Q: What does r2SCAN+rVV10 give for PbAl2TiO6(001) surface (C2/c, #15) (t_film = 11.1 Å)?
A: The calculated smallest direct gap is 2.864 eV.

Q: What does LAK give for Al2NP(11-20) surface (R3m, #160) (t_film = 3.5 Å)?
A: The calculated smallest direct gap is 3.402 eV.

Q: What does MS0 give for Fr4HfTe4 (I-42m, #121)?
A: The calculated smallest direct gap is 2.603 eV.

Measurements on bulk RuP4 (r, CdP4 type, P21/c) find a band gap of 0.38 eV (powder, 300 to 500 K, thermal gap, twice the resistivity activation energy, resistivity vs temperature).
Q: What does evGW0@PBEsol give for the (010) surface of alpha-RuP4 (P21/c) (4.7 Å film)?
A: The calculated smallest direct gap is 0.955 eV.

Task: estimate the HISS result for the (010) surface of Cu2CdSiS3Se (Cm) (3.9 Å film).
Answer: calculated smallest direct gap 3.467 eV

Task: estimate the HISS result for MgHg2Te3(100) surface (Cmc21, #36) (t_film = 6.9 Å).
Answer: calculated smallest direct gap 2.754 eV

Q: What does N12-SX give for a 2D sheet of ordered Ga0.5Al0.5Se0.5S0.5 (P3m1, #156) (4L)?
A: The calculated smallest direct gap is 1.926 eV.

Task: estimate the HSE06 result for ordered NaIn0.5Ga0.5Se2(100) surface (I-4, #82) (t_film = 13.4 Å).
Answer: calculated smallest direct gap 2.285 eV

Task: estimate the HSE06 result for ordered GeS0.5Te0.5(110) surface (P21/m, #11) (t_film = 9.9 Å).
Answer: calculated smallest direct gap 1.273 eV

Q: What does HSE12 give for Na4AgI5(11-20) surface (R-3m, #166) (t_film = 8.9 Å)?
A: The calculated smallest direct gap is 4.071 eV.

Task: estimate the HSE06 result for the (001) surface of CoPSe (Pbca) (5.5 Å film).
Answer: calculated smallest direct gap 0.784 eV

Task: estimate the HSE06 result for Hg3SSe2(010) surface (Cc, #9) (t_film = 12.8 Å).
Answer: calculated smallest direct gap 0.989 eV

Q: What does r2SCAN give for Al2BP2As(100) surface (I-4m2, #119) (t_film = 7.3 Å)?
A: The calculated smallest direct gap is 1.054 eV.

Task: estimate the sX-LDA result for InHBr(110) surface (C2/m, #12) (t_film = 12.7 Å) (remark: doubtful: the cells may differ in a second way, such as a distortion that only some of them made, so their differences needn't come from the stated change).
Answer: calculated smallest direct gap 2.670 eV

Q: What does r2SCAN give for Cd5SSeTe3 (R3m)?
A: The calculated smallest direct gap is 0.583 eV.

Q: What does sX-LDA give for ScInZnSe3 (P21/m, #11)?
A: The calculated smallest direct gap is 1.850 eV.